Simulation summary

* As2EuNi2 (100) surface (P4/nmm): DFT (r2SCAN) E_surf 0.92 J/m^2
* AlAs2KLiRb (Pbcm): HSE06+D3 volume per atom 23.8 Å^3/atom
* Cs2RaO2 (R-3m): r2SCAN+rVV10 volume per atom 28.5 Å^3/atom
* Fe2VAl (F-43m): hybrid DFT (HSE06) theoretical bandgap energy 0.00 eV